Simulation summary

At the RPBE ΔSCF on r2SCAN+rVV10 geometries level, a surface W atom (bonded to 2 O and 10 W, and to O and Ru of the adsorbate; 1.0 Å below the adsorbate-free surface's top heavy atom; W-O 2.07 to 2.08 Å, W-W 2.66 to 3.57 Å, W-adsorbate O 2.15 Å, W-adsorbate Ru 2.54 Å) beside reacted RuO4 (split into O2Ru (on W) and 2 × O (on W)) on W(110)-(2×1) with 0.5 ML of O in threefold hollow sites (adsorbate coverage of 0.88 per nm²) (remark: its lab check passed, but had no case like this; other products may be lower) shows a W 4f7/2 BE (vs. EF, one-point calibration to experiment) of 31.75 eV and a W 4f7/2 binding energy shift relative to the substrate peak of 0.35 eV.